Relaxed structures from a DFT study of interstitial H near the interface of HfO2 on Si(001)

They can include metastable forms and reference structures, such as a clean host or a free molecule. Learned potentials proposed many of the starting structures, and made any amorphous part.

A periodic cell (H5Hf39O90Si104, charge +1), relaxed in r2SCAN:
238
Lattice="10.8885 0 0 0 10.8885 0 -0.3885 -0.5417 31.6355" pbc="T T T"
O 1.369 9.378 0.143
O 1.258 4.15 0.22
Si 7.642 8.414 0.417
Si 0.167 10.472 0.392
Si 5.416 10.768 0.518
Si 0.025 5.187 0.637
Si 2.33 3.023 0.719
Si 7.473 3.21 0.737
Si 5.859 5.026 0.729
Si 2.432 8.249 0.684
Si 9.347 9.486 1.713
Si 1.173 1.279 1.777
Si 6.597 1.381 1.904
Si 9.334 4.048 1.93
Si 4.003 4.119 1.926
Si 6.714 6.823 1.94
Si 3.948 9.529 1.903
Si 1.172 6.763 1.951
Si 8.054 -0.003 3.147
Si 2.565 0.014 3.224
Si 10.705 2.624 3.206
Si 10.655 8.154 3.206
Si 5.244 2.686 3.311
Si 2.601 5.454 3.273
Si 8.084 5.492 3.313
Si 5.293 8.148 3.26
Si 1.169 9.519 4.549
Si 6.686 9.536 4.55
Si 3.892 1.339 4.648
Si 9.361 1.311 4.599
Si 1.209 4.034 4.551
Si 6.653 4.089 4.596
Si 3.925 6.814 4.639
Si 9.409 6.821 4.673
Si 5.308 -0.024 5.938
Si 8.008 2.703 5.941
Si 2.531 8.17 5.945
Si 10.72 -0.031 5.955
Si 2.541 2.712 5.974
Si 5.287 5.434 5.971
Si 10.776 5.415 5.95
Si 8.007 8.184 5.962
Si 1.182 1.344 7.31
Si 6.647 1.344 7.317
Si 3.918 4.07 7.332
Si 9.383 4.065 7.286
Si 1.216 6.783 7.334
Si 6.651 6.813 7.306
Si 3.925 9.513 7.286
Si 9.365 9.515 7.34
Si 2.567 -0.013 8.635
Si 8.027 5.441 8.628
Si 8 -0.014 8.695
Si 5.284 2.7 8.681
Si 10.724 2.713 8.663
Si 2.572 5.43 8.707
Si 5.269 8.15 8.658
Si 10.722 8.139 8.684
Si 3.895 1.333 10.026
Si 9.374 1.364 10.029
Si 6.671 4.097 9.989
Si 9.363 6.766 10.041
Si 1.225 9.514 10.002
Si 6.61 9.503 10.037
Si 1.191 4.055 10.051
Si 3.948 6.791 10.053
Si -0.119 0.004 11.349
Si 5.234 -0.026 11.395
Si 2.55 2.686 11.41
Si 8.027 2.762 11.357
Si 5.316 5.409 11.39
Si 10.73 5.419 11.419
Si 7.952 8.098 11.375
Si 2.572 8.163 11.379
Si 6.587 1.441 12.635
Si 9.363 9.506 12.592
Si 3.946 4.045 12.735
Si 1.25 6.781 12.736
Si 1.201 1.333 12.806
Si 9.373 4.069 12.806
Si 6.63 6.739 12.82
Si 3.889 9.496 12.803
Si 7.994 0.057 13.81
Si 10.695 8.159 13.963
Si 5.277 2.706 14.143
Si 2.656 5.424 14.105
Si 2.548 -0.02 14.204
Si -0.119 2.735 14.179
Si 8.001 5.377 14.214
Si 5.223 8.092 14.154
Si 6.688 9.605 15.151
Si 9.242 1.331 15.304
Si 9.474 6.774 15.412
Si 1.125 9.427 15.436
Si 1.32 4.101 15.523
Si 3.968 1.314 15.576
Si 6.602 4.028 15.617
Si 3.926 6.733 15.655
Si 8.114 8.347 16.426
Si 10.325 -0.282 16.549
Si 0.341 5.875 16.714
Si 1.983 7.627 16.668
Si 5.562 -0.006 16.75
Si 7.688 2.298 16.798
Si 2.918 2.974 16.901
Si 5.151 5.209 17.11
O 9.176 9.493 17.197
O 6.644 1.111 17.346
O 6.975 7.653 17.319
O 4.042 4.021 17.606
O 10.575 0.44 18.014
H 8.389 2.841 17.988
O 5.007 9.896 17.962
H 2.143 8.058 18.075
O -0.017 5.417 18.223
O 2.364 2.344 18.313
O 5.748 5.763 18.539
Hf 5.974 8.005 19.019
Hf 9.211 10.237 19.29
Hf 0.977 1.394 19.442
O 7.709 8.983 19.395
O 1.66 10.297 19.519
O 3.903 7.897 19.551
Hf 3.664 9.998 19.677
O 10.555 2.834 19.782
O 8.558 6.151 19.823
O 8.069 0.901 19.886
O 4.295 1.067 19.933
Hf 10.094 4.853 19.945
O 5.951 3.014 20.016
Hf 3.908 3.178 20.127
O 10.11 8.744 20.265
O 2.458 4.562 20.448
Hf 6.817 4.967 20.42
O 8.481 3.774 20.639
O 5.476 9.74 20.61
Hf 6.222 0.933 20.75
O 10.473 0.375 20.777
O 6.51 7.148 20.756
O 4.794 5.075 21.01
O 2.056 1.963 21.06
Hf 3.3 6.62 21.082
Hf 8.391 7.848 21.154
Hf 9.197 2.014 21.367
Hf 0.836 9.571 21.445
O 0.332 5.255 21.521
O 1.488 7.636 21.534
O 2.924 10.065 21.615
O 7.633 9.861 21.871
O 7.297 1.955 22.178
O 4.005 2.91 22.191
Hf 1.662 3.797 22.257
O 4.395 7.653 22.299
O 9.116 6.317 22.392
O 6.874 4.928 22.482
O 5.242 0.487 22.619
O -0.228 2.816 22.56
Hf 3.208 0.871 22.689
Hf 5.702 9.077 22.696
O 10.147 8.704 22.804
O 2.994 5.472 22.873
Hf 0.134 6.742 22.957
Hf 4.971 4.56 23.147
O 1.026 -0.287 23.271
O 7.407 7.939 23.253
O 9.201 0.768 23.406
O 2.047 2.23 23.675
Hf 8.614 9.744 23.697
O 0.848 5.032 24.039
Hf 7.82 5.993 24.005
Hf 0.206 1.471 24.074
Hf 6.778 1.476 24.079
O 1.604 7.735 24.293
O 3.309 -0.275 24.444
O 5.846 3.21 24.385
O 6.664 10.341 24.389
O 5.728 5.946 24.528
O 4.978 8.542 24.722
O 9.914 6.624 24.815
O 3.599 4.271 24.94
Hf 2.585 6.032 24.895
O 8.51 4.383 25.228
Hf 1.649 9.586 25.194
O 0.263 2.848 25.546
O 5.151 1.267 25.551
Hf 10.497 4.777 25.743
O 8.842 9.587 25.695
O 0.757 0.404 25.788
O 7.963 1.498 25.772
Hf 4.814 10.225 25.835
O 7.65 7.003 25.86
Hf 4.365 2.988 26.143
Hf 5.676 7.227 26.096
O 1.395 5.644 26.503
O 3.65 6.795 26.472
Hf 9.424 7.75 26.547
O 0.35 8.707 26.682
O 3.076 9.447 26.72
Hf 7.787 3.263 26.881
O 5.831 4.009 26.988
O 6.229 9.167 27.036
Hf 8.021 -0.168 27.308
O 2.618 2.709 27.333
Hf 0.482 1.793 27.355
O 9.773 3.329 27.377
O 9.916 5.959 27.503
O 9.845 0.462 27.843
O 4.516 0.325 27.945
O 7.156 1.674 28.058
Hf 2.308 6.599 28.074
O 6.068 6.691 28.125
O 8.929 8.863 28.206
O 1.456 0.194 28.537
O 3.679 5.224 28.65
O 7.807 4.325 28.729
Hf -0.06 9.687 28.683
Hf 3.124 9.881 28.676
Hf 5.829 4.852 28.942
O 1.651 8.402 28.932
Hf 10.128 4.589 29.007
O 0.603 2.925 29.078
Hf 2.583 3.558 29.141
O 4.722 2.911 29.233
O 1.234 5.294 29.166
Hf 6.389 8.444 29.185
O 6.984 10.386 29.187
Hf 5.694 1.125 29.286
O 4.426 8.538 29.336
O 7.504 7.383 30.529
O 10.232 10.24 30.505
O 4.48 0.152 30.793
O 2.634 2.126 30.832
H 3.363 1.455 30.887
H 7.322 2.292 30.911
O 5.389 5.054 30.85
O 9.81 5.084 30.894
H 2.699 7.034 31.163
O 6.114 9.074 31.626

A periodic cell (H5Hf39O90Si104, charge +1), relaxed in r2SCAN:
238
Lattice="10.8885 0 0 0 10.8885 0 -0.3885 -0.5417 31.6355" pbc="T T T"
O 1.343 9.331 0.142
O 1.215 4.148 0.24
Si 7.678 8.358 0.391
Si 0.17 10.452 0.415
Si 5.395 10.677 0.421
Si 2.389 3.033 0.533
Si 10.877 5.171 0.642
Si 7.459 3.16 0.716
Si 5.843 4.957 0.711
Si 2.404 8.197 0.676
Si 1.235 1.289 1.691
Si 9.345 9.454 1.709
Si 6.557 1.315 1.827
Si 9.319 4.001 1.914
Si 3.983 4.074 1.891
Si 6.713 6.772 1.888
Si 3.95 9.473 1.863
Si 1.151 6.726 1.958
Si 8.027 -0.037 3.111
Si 2.573 -0.011 3.167
Si 10.73 2.583 3.151
Si 5.298 8.1 3.222
Si 10.65 8.127 3.205
Si 5.23 2.635 3.262
Si 2.6 5.412 3.251
Si 8.068 5.448 3.287
Si 9.364 1.281 4.546
Si 1.205 3.996 4.525
Si 1.177 9.502 4.517
Si 6.678 9.495 4.523
Si 3.891 1.297 4.618
Si 6.639 4.041 4.561
Si 3.925 6.775 4.609
Si 9.396 6.781 4.652
Si 5.304 -0.061 5.914
Si 10.716 -0.059 5.922
Si 2.54 2.674 5.947
Si 8.013 2.669 5.903
Si 5.283 5.393 5.944
Si 10.773 5.378 5.926
Si 2.536 8.143 5.913
Si 8.001 8.148 5.941
Si 1.177 1.313 7.286
Si 6.652 1.311 7.287
Si 3.915 4.035 7.309
Si 9.379 4.032 7.263
Si 1.217 6.755 7.304
Si 6.645 6.775 7.284
Si 3.923 9.48 7.268
Si 9.366 9.484 7.313
Si 2.564 -0.042 8.616
Si 10.724 2.684 8.644
Si 8.026 5.41 8.61
Si 5.268 8.117 8.64
Si 8.003 -0.043 8.672
Si 5.288 2.669 8.657
Si 2.571 5.402 8.684
Si 10.725 8.111 8.66
Si 3.897 1.305 10.006
Si 9.374 1.336 10.013
Si 1.19 4.029 10.032
Si 6.671 4.067 9.974
Si 9.365 6.739 10.021
Si 3.947 6.762 10.037
Si 1.225 9.486 9.988
Si 6.612 9.475 10.018
Si -0.118 -0.021 11.337
Si 8.029 2.736 11.347
Si 5.238 -0.051 11.379
Si 2.554 2.662 11.393
Si 5.317 5.383 11.377
Si 10.732 5.396 11.404
Si 2.575 8.137 11.367
Si 7.956 8.074 11.358
Si 6.59 1.415 12.628
Si 9.363 9.482 12.584
Si 3.947 4.019 12.726
Si 1.252 6.757 12.727
Si 1.205 1.312 12.794
Si 9.376 4.047 12.796
Si 6.635 6.716 12.807
Si 3.894 9.473 12.792
Si 7.996 0.032 13.81
Si 10.699 8.14 13.956
Si 5.28 2.684 14.138
Si 2.657 5.4 14.098
Si 5.231 8.072 14.144
Si 2.555 -0.039 14.196
Si -0.114 2.715 14.171
Si 8.006 5.358 14.207
Si 6.69 9.584 15.158
Si 9.248 1.31 15.301
Si 9.479 6.759 15.409
Si 1.13 9.411 15.43
Si 1.322 4.081 15.524
Si 3.971 1.295 15.576
Si 6.604 4.012 15.612
Si 3.932 6.714 15.643
Si 8.128 8.336 16.434
Si 10.339 10.597 16.556
Si 0.348 5.863 16.713
Si 1.994 7.613 16.662
Si 5.564 -0.023 16.758
Si 7.693 2.281 16.791
Si 2.924 2.958 16.905
Si 5.153 5.196 17.109
O 9.19 9.483 17.209
O 6.65 1.095 17.344
O 7.001 7.648 17.346
O 4.043 4.013 17.599
O 10.598 0.431 18.022
H 8.398 2.826 17.979
O 5.013 9.888 17.985
H 2.169 8.046 18.067
O -0.012 5.423 18.229
O 2.372 2.33 18.318
O 5.743 5.758 18.539
Hf 5.971 8.008 19.023
Hf 9.227 10.238 19.297
O 7.702 9.007 19.421
Hf 0.99 1.401 19.46
O 3.904 7.894 19.588
O 1.667 10.298 19.556
Hf 3.67 10.002 19.71
O 10.574 2.848 19.794
O 8.085 0.907 19.883
O 8.578 6.173 19.853
O 4.321 1.064 19.952
O 5.962 3.023 20.026
Hf 10.11 4.873 19.959
Hf 3.93 3.174 20.177
O 10.107 8.755 20.302
Hf 6.814 4.97 20.424
O 2.47 4.564 20.488
O 8.492 3.792 20.638
O 5.469 9.736 20.649
O 6.507 7.14 20.744
O 10.482 0.388 20.792
Hf 6.246 0.899 20.77
O 4.804 5.07 21.049
O 2.079 1.975 21.078
Hf 3.337 6.624 21.135
Hf 8.373 7.86 21.162
Hf 9.2 2.03 21.362
O 0.335 5.288 21.545
Hf 0.847 9.592 21.48
O 1.512 7.659 21.587
O 2.935 10.091 21.653
O 7.596 9.936 21.906
O 7.303 1.966 22.171
O 4.046 2.892 22.237
Hf 1.655 3.818 22.274
O 4.406 7.678 22.343
O 9.127 6.364 22.425
O 6.885 4.966 22.485
O -0.229 2.826 22.562
O 5.25 0.498 22.662
Hf 3.21 0.898 22.735
O 10.157 8.747 22.842
Hf 5.678 9.13 22.757
O 3.033 5.438 22.938
Hf 0.153 6.785 22.989
Hf 5.014 4.526 23.217
O 7.394 7.984 23.244
O 1.043 -0.269 23.308
O 9.198 0.788 23.413
O 2.031 2.263 23.684
Hf 8.604 9.769 23.714
Hf 7.805 6.032 23.996
Hf 0.201 1.477 24.068
Hf 6.786 1.503 24.072
O 0.855 5.069 24.057
O 6.035 3.275 24.404
O 1.633 7.751 24.365
O 3.302 -0.232 24.501
O 5.696 6.011 24.52
O 6.66 10.376 24.464
O 9.933 6.692 24.842
O 4.948 8.611 24.778
Hf 2.62 6.005 24.938
O 3.652 4.236 25.1
O 8.528 4.46 25.204
Hf 1.669 9.604 25.267
O 0.206 2.894 25.498
O 5.113 1.376 25.599
Hf 10.494 4.845 25.746
O 8.868 9.639 25.717
O 0.76 0.447 25.843
O 8 1.527 25.772
O 7.635 7.068 25.832
Hf 4.792 10.308 25.903
Hf 5.66 7.275 26.103
Hf 4.334 2.998 26.436
O 1.397 5.661 26.535
O 3.645 6.842 26.506
Hf 9.393 7.782 26.544
Hf 7.747 3.322 26.803
O 0.333 8.742 26.76
O 3.048 9.529 26.82
O 5.889 4.202 26.901
O 6.267 9.24 27.054
Hf 7.995 -0.091 27.288
Hf 0.409 1.917 27.288
O 9.74 3.398 27.33
O 2.441 2.714 27.357
O 9.879 6.014 27.506
O 9.859 0.468 27.875
O 4.504 0.328 27.96
O 7.077 1.73 28.005
Hf 2.292 6.651 28.104
O 6.141 6.752 28.118
O 8.887 8.87 28.254
O 7.806 4.343 28.711
O 3.641 5.289 28.687
Hf -0.132 9.675 28.697
O 1.476 0.318 28.815
O 4.69 2.953 28.78
Hf 5.832 4.912 28.877
Hf 3.242 9.84 28.857
Hf 10.032 4.631 29.015
O 1.666 8.491 28.984
O 0.476 2.958 29.088
O 6.974 -0.408 29.193
Hf 2.462 3.625 29.175
O 1.162 5.353 29.171
Hf 6.499 8.487 29.188
Hf 5.645 1.186 29.294
O 4.488 8.433 29.27
H 1.418 0.9 29.596
O 7.578 7.351 30.497
O 10.227 10.231 30.523
O 4.442 -0.064 30.639
O 2.667 2.297 30.684
O 5.367 4.867 30.791
H 7.27 2.285 30.864
O 9.763 5.101 30.912
H 2.656 6.983 31.143
O 6.138 9.001 31.55

A periodic cell (H5Hf39O90Si104, charge +1), relaxed in r2SCAN:
238
Lattice="10.8885 0 0 0 10.8885 0 -0.3885 -0.5417 31.6355" pbc="T T T"
O 1.342 9.346 0.127
O 1.202 4.123 0.274
Si 7.666 8.375 0.375
Si 0.189 10.49 0.398
Si 5.39 10.707 0.432
Si 2.439 3.07 0.588
Si 7.472 3.167 0.737
Si 5.865 4.965 0.73
Si 0.019 5.197 0.682
Si 2.406 8.22 0.673
Si 1.262 1.307 1.702
Si 9.353 9.477 1.683
Si 6.564 1.327 1.848
Si 9.328 4.024 1.926
Si 4.011 4.115 1.942
Si 6.722 6.794 1.893
Si 3.95 9.493 1.868
Si 1.179 6.752 1.985
Si 8.041 -0.027 3.113
Si 2.579 0.001 3.184
Si 10.747 2.602 3.154
Si 5.303 8.12 3.224
Si 10.649 8.152 3.201
Si 5.244 2.649 3.289
Si 2.616 5.443 3.288
Si 8.072 5.467 3.297
Si 9.376 1.298 4.547
Si 1.213 4.013 4.537
Si 1.177 9.517 4.526
Si 6.687 9.511 4.526
Si 3.897 1.31 4.632
Si 6.651 4.059 4.578
Si 3.941 6.805 4.634
Si 9.404 6.802 4.655
Si 5.314 -0.047 5.922
Si 10.721 -0.04 5.93
Si 8.025 2.683 5.911
Si 10.778 5.398 5.932
Si 2.539 8.165 5.927
Si 8.006 8.164 5.947
Si 2.546 2.69 5.958
Si 5.293 5.411 5.96
Si 1.181 1.329 7.295
Si 6.659 1.327 7.293
Si 9.387 4.049 7.27
Si 3.92 4.051 7.318
Si 1.222 6.771 7.312
Si 6.654 6.793 7.296
Si 3.929 9.5 7.278
Si 9.369 9.501 7.319
Si 2.568 -0.025 8.624
Si 8.032 5.424 8.618
Si 5.272 8.133 8.648
Si 8.007 -0.029 8.68
Si 5.293 2.683 8.663
Si 10.728 2.7 8.652
Si 2.574 5.417 8.692
Si 10.728 8.127 8.666
Si 3.901 1.321 10.013
Si 9.377 1.351 10.018
Si 1.194 4.044 10.04
Si 6.674 4.081 9.98
Si 3.95 6.776 10.044
Si 9.37 6.754 10.028
Si 1.228 9.501 9.992
Si 6.615 9.49 10.025
Si -0.116 -0.007 11.342
Si 5.238 -0.038 11.385
Si 2.556 2.676 11.4
Si 8.03 2.749 11.351
Si 5.319 5.396 11.382
Si 10.735 5.409 11.411
Si 7.957 8.086 11.364
Si 2.576 8.151 11.371
Si 6.59 1.428 12.632
Si 9.365 9.496 12.587
Si 3.948 4.033 12.731
Si 1.253 6.771 12.731
Si 1.206 1.325 12.799
Si 9.377 4.059 12.8
Si 6.635 6.728 12.811
Si 3.893 9.486 12.796
Si 7.996 0.044 13.811
Si 10.698 8.151 13.96
Si 5.279 2.695 14.141
Si 2.657 5.413 14.103
Si 5.229 8.082 14.147
Si 2.552 -0.028 14.2
Si -0.115 2.726 14.176
Si 8.005 5.369 14.21
Si 6.689 9.595 15.156
Si 9.245 1.322 15.304
Si 9.477 6.769 15.411
Si 1.127 9.422 15.434
Si 1.321 4.094 15.526
Si 3.969 1.306 15.578
Si 6.603 4.022 15.615
Si 3.931 6.725 15.648
Si 8.121 8.343 16.433
Si 10.331 10.602 16.556
Si 0.346 5.874 16.717
Si 1.991 7.623 16.665
Si 5.562 -0.014 16.756
Si 7.69 2.291 16.794
Si 2.921 2.969 16.904
Si 5.152 5.204 17.112
O 9.182 9.488 17.208
O 6.647 1.104 17.344
O 6.99 7.651 17.338
O 4.042 4.019 17.605
O 10.583 0.436 18.022
H 8.39 2.837 17.983
O 5.01 9.892 17.976
H 2.162 8.056 18.07
O -0.017 5.433 18.232
O 2.363 2.343 18.317
O 5.744 5.762 18.542
Hf 5.968 8.011 19.022
Hf 9.215 10.24 19.299
O 7.7 8.998 19.416
Hf 0.977 1.406 19.452
O 1.659 10.303 19.544
O 3.9 7.898 19.579
Hf 3.664 10.006 19.697
O 10.557 2.85 19.778
O 8.067 0.907 19.887
O 4.305 1.073 19.939
O 8.57 6.171 19.854
O 5.95 3.025 20.027
Hf 10.104 4.872 19.958
Hf 3.915 3.183 20.159
O 10.1 8.756 20.301
Hf 6.809 4.975 20.429
O 2.462 4.576 20.476
O 8.482 3.793 20.636
O 5.467 9.745 20.634
O 6.501 7.145 20.75
O 10.471 0.391 20.785
Hf 6.224 0.921 20.767
O 4.798 5.077 21.042
O 2.062 1.981 21.068
Hf 3.321 6.629 21.121
Hf 8.37 7.856 21.165
Hf 9.184 2.031 21.356
O 0.33 5.288 21.544
Hf 0.844 9.59 21.465
O 1.502 7.656 21.575
O 2.935 10.086 21.637
O 7.6 9.912 21.895
O 7.29 1.972 22.18
O 4.019 2.906 22.219
Hf 1.656 3.819 22.269
O 4.4 7.674 22.331
O 9.121 6.356 22.429
O -0.24 2.838 22.542
O 6.882 4.953 22.496
O 5.236 0.504 22.646
Hf 3.196 0.896 22.721
Hf 5.678 9.121 22.737
O 10.158 8.743 22.848
O 3.025 5.447 22.929
Hf 0.145 6.776 22.99
Hf 4.997 4.541 23.199
O 1.046 -0.255 23.273
O 7.393 7.971 23.251
O 9.184 0.792 23.404
O 2.024 2.269 23.678
Hf 8.599 9.769 23.702
Hf 0.184 1.491 24.043
Hf 7.815 6.022 24.016
Hf 6.776 1.505 24.085
O 0.86 5.058 24.063
O 1.637 7.749 24.334
O 5.931 3.248 24.409
O 6.646 10.376 24.437
O 3.301 -0.225 24.484
O 5.704 5.993 24.527
O 9.93 6.67 24.847
O 4.947 8.59 24.755
Hf 2.621 6.022 24.932
O 3.636 4.255 25.105
Hf 1.662 9.592 25.232
O 8.542 4.441 25.256
O 0.181 2.864 25.505
O 5.136 1.344 25.614
O 8.832 9.655 25.704
O 0.731 0.431 25.782
O 7.986 1.544 25.783
Hf 10.528 4.835 25.766
O 7.64 7.066 25.84
Hf 4.789 10.282 25.881
Hf 5.666 7.27 26.099
Hf 4.402 3.013 26.383
O 1.386 5.716 26.522
O 3.653 6.82 26.52
Hf 9.398 7.826 26.541
O 0.331 8.766 26.697
O 3.056 9.49 26.768
Hf 7.843 3.29 26.867
O 5.977 4.162 26.912
O 6.224 9.209 27.057
Hf 8.001 -0.115 27.322
Hf 0.491 1.795 27.279
O 2.441 2.735 27.362
O 9.87 3.432 27.418
O 9.871 6.075 27.549
O 4.491 0.33 27.946
O 9.825 0.516 27.858
O 7.119 1.734 28.064
Hf 2.315 6.635 28.113
O 6.113 6.734 28.12
O 8.899 8.928 28.217
O 1.441 0.221 28.532
O 3.688 5.298 28.728
Hf -0.07 9.727 28.685
O 4.699 2.96 28.754
O 7.859 4.368 28.765
Hf 3.128 9.911 28.776
Hf 5.849 4.906 28.886
Hf 9.955 4.735 29.03
O 1.627 8.43 28.962
O 1.189 5.199 29.072
O 6.933 -0.432 29.19
Hf 2.586 3.603 29.174
Hf 6.369 8.486 29.193
Hf 5.633 1.161 29.293
O 0.448 2.786 29.271
O 4.387 8.453 29.259
H 0.373 2.172 30.012
O 7.51 7.348 30.477
O 10.259 10.306 30.515
O 4.46 -0.017 30.659
O 2.756 2.395 30.754
O 5.396 4.836 30.797
H 7.273 2.294 30.884
O 9.841 5.183 30.945
H 2.649 6.988 31.145
O 6.113 9.013 31.558

A periodic cell (H5Hf39O90Si104, charge -1), relaxed in r2SCAN:
238
Lattice="10.8885 0 0 0 10.8885 0 -0.3885 -0.5417 31.6355" pbc="T T T"
O 6.554 9.6 -0.002
O 1.109 9.11 0.23
O 1.218 4.116 0.268
Si 7.669 8.38 0.388
Si 0.157 10.429 0.384
Si 2.436 3.034 0.49
Si 5.469 10.764 0.506
Si 5.864 4.938 0.714
Si 0.017 5.166 0.651
Si 2.386 8.193 0.657
Si 7.493 3.155 0.757
Si 1.272 1.268 1.626
Si 9.339 9.467 1.718
Si 3.94 9.507 1.813
Si 6.617 1.343 1.934
Si 9.341 4.01 1.934
Si 4.005 4.055 1.904
Si 6.714 6.774 1.88
Si 1.198 6.701 1.979
Si 10.763 2.557 3.122
Si 8.054 -0.052 3.164
Si 2.577 -0.007 3.15
Si 5.276 8.11 3.189
Si 10.665 8.121 3.187
Si 5.244 2.649 3.307
Si 2.621 5.382 3.272
Si 8.073 5.457 3.289
Si 1.212 3.97 4.525
Si 1.185 9.501 4.506
Si 6.665 9.479 4.524
Si 3.89 1.289 4.621
Si 9.4 1.283 4.556
Si 6.653 4.057 4.583
Si 3.937 6.776 4.606
Si 9.409 6.787 4.646
Si 5.303 -0.07 5.916
Si 10.736 -0.064 5.929
Si 8.03 2.667 5.904
Si 10.778 5.369 5.915
Si 2.541 8.141 5.905
Si 8.002 8.142 5.937
Si 2.543 2.663 5.955
Si 5.292 5.405 5.956
Si 1.186 1.305 7.298
Si 6.657 1.307 7.28
Si 3.918 4.034 7.306
Si 9.387 4.031 7.265
Si 1.219 6.749 7.293
Si 6.654 6.777 7.295
Si 3.923 9.474 7.27
Si 9.366 9.482 7.306
Si 2.568 -0.05 8.623
Si 10.727 2.679 8.646
Si 8.03 5.405 8.612
Si 5.27 8.116 8.643
Si 8.004 -0.047 8.669
Si 5.291 2.664 8.65
Si 2.57 5.398 8.679
Si 10.723 8.104 8.651
Si 3.901 1.302 10.005
Si 9.373 1.332 10.01
Si 1.191 4.027 10.032
Si 6.669 4.062 9.97
Si 9.366 6.736 10.019
Si 3.945 6.757 10.033
Si 1.22 9.479 9.982
Si 6.612 9.474 10.019
Si -0.122 -0.029 11.332
Si 8.024 2.731 11.341
Si 5.236 -0.053 11.38
Si 2.553 2.656 11.39
Si 5.314 5.378 11.372
Si 10.729 5.391 11.403
Si 2.568 8.131 11.361
Si 7.954 8.07 11.357
Si 6.587 1.413 12.625
Si 9.36 9.478 12.584
Si 3.943 4.017 12.721
Si 1.244 6.757 12.722
Si 1.2 1.304 12.788
Si 9.367 4.042 12.789
Si 6.628 6.711 12.803
Si 3.884 9.468 12.785
Si 7.991 0.028 13.805
Si 10.692 8.134 13.959
Si 5.275 2.681 14.131
Si 2.647 5.4 14.086
Si 5.22 8.067 14.137
Si 2.544 -0.05 14.193
Si -0.124 2.708 14.161
Si 7.998 5.353 14.203
Si 6.681 9.579 15.145
Si 9.243 1.304 15.297
Si 9.466 6.754 15.409
Si 1.117 9.405 15.438
Si 1.308 4.081 15.502
Si 3.963 1.29 15.559
Si 6.594 4.011 15.608
Si 3.918 6.709 15.633
Si 8.102 8.324 16.433
Si 10.313 10.582 16.564
Si 5.553 -0.028 16.743
Si 0.331 5.849 16.716
Si 1.98 7.6 16.66
Si 7.686 2.28 16.782
Si 2.898 2.948 16.874
Si 5.131 5.19 17.102
O 9.164 9.468 17.193
O 6.641 1.093 17.314
O 6.954 7.62 17.302
O 4.017 4.002 17.552
O 4.999 9.878 17.949
O 10.554 0.417 18.021
H 8.386 2.821 17.973
H 2.168 8.023 18.065
O 2.304 2.312 18.25
O -0.034 5.4 18.22
O 5.703 5.749 18.53
Hf 5.957 7.986 19.02
Hf 9.187 10.24 19.316
O 7.691 8.97 19.367
Hf 0.966 1.407 19.456
O 1.663 10.307 19.522
O 3.9 7.904 19.569
Hf 3.67 10.017 19.703
O 10.534 2.841 19.763
O 8.54 6.136 19.816
O 8.043 0.917 19.881
O 4.314 1.081 19.893
O 5.956 3.025 20.035
Hf 10.079 4.858 19.969
Hf 3.916 3.184 20.216
O 10.092 8.748 20.284
O 2.462 4.576 20.466
Hf 6.811 4.955 20.464
O 5.484 9.753 20.621
O 8.479 3.777 20.683
O 6.494 7.126 20.738
O 10.457 0.383 20.762
Hf 6.211 0.925 20.778
O 2.064 1.99 21.048
O 4.794 5.073 21.058
Hf 3.329 6.646 21.142
Hf 8.357 7.864 21.163
Hf 9.182 2.004 21.395
O 0.326 5.303 21.521
Hf 0.848 9.593 21.458
O 1.514 7.657 21.561
O 2.945 10.071 21.618
O 7.671 9.874 21.829
O 7.278 1.937 22.214
O 4.025 2.889 22.23
Hf 1.637 3.837 22.27
O 4.407 7.697 22.338
O 9.114 6.362 22.392
O -0.244 2.86 22.532
O 6.872 4.919 22.517
O 5.197 0.471 22.645
Hf 3.147 0.862 22.763
O 10.208 8.755 22.836
Hf 5.697 9.144 22.765
O 3.008 5.461 22.918
Hf 0.14 6.788 22.987
O 1.083 -0.166 23.185
Hf 4.97 4.55 23.232
O 7.407 7.977 23.231
O 9.248 0.784 23.349
O 2.022 2.306 23.67
Hf 8.636 9.786 23.694
O 0.839 5.068 24.043
Hf 7.814 6.03 24.008
Hf 0.195 1.516 24.072
Hf 6.728 1.482 24.125
O 1.612 7.759 24.329
O 6.736 10.364 24.333
O 5.839 3.219 24.449
O 3.25 -0.198 24.528
O 5.7 6.027 24.494
O 9.901 6.679 24.82
O 4.959 8.662 24.771
Hf 2.591 6.03 24.942
O 3.624 4.287 25.075
O 8.522 4.433 25.19
Hf 1.615 9.581 25.31
O 0.237 2.891 25.529
O 5.147 1.287 25.701
O 7.99 1.551 25.727
O 8.854 9.627 25.686
O 0.647 0.407 25.753
Hf 10.493 4.827 25.756
O 7.622 7.049 25.836
Hf 4.63 10.265 26.024
Hf 5.654 7.294 26.09
Hf 4.408 3.033 26.363
O 1.379 5.709 26.527
O 3.651 6.849 26.479
Hf 9.368 7.788 26.574
O 0.307 8.702 26.74
O 2.952 9.464 26.795
Hf 7.793 3.322 26.856
O 5.945 4.256 26.868
O 6.195 9.231 27.045
Hf 7.986 -0.104 27.283
Hf 0.474 1.831 27.348
O 2.504 2.732 27.297
O 9.764 3.412 27.349
O 9.864 6.006 27.499
O 9.784 0.525 27.854
O 7.091 1.737 27.981
O 4.388 0.303 28.056
Hf 2.304 6.724 28.1
O 6.087 6.787 28.116
O 8.858 8.918 28.202
O 1.392 0.24 28.452
O 4.721 3.002 28.693
O 7.808 4.357 28.739
O 3.659 5.354 28.698
Hf -0.083 9.745 28.67
Hf 5.836 4.931 28.863
Hf 10.093 4.645 29.015
O 1.608 8.466 29.008
O 0.532 2.997 29.072
Hf 2.51 3.652 29.107
O 1.181 5.396 29.148
Hf 3.043 9.992 29.143
O 6.944 -0.397 29.15
Hf 6.371 8.53 29.185
Hf 5.619 1.202 29.254
O 4.407 8.547 29.352
O 7.488 7.37 30.489
O 10.209 10.22 30.512
O 2.796 2.444 30.683
O 4.678 0.156 30.779
O 5.384 4.814 30.791
H 7.319 2.24 30.927
O 9.793 5.098 30.927
H 2.341 10.226 30.87
H 2.643 6.994 31.123
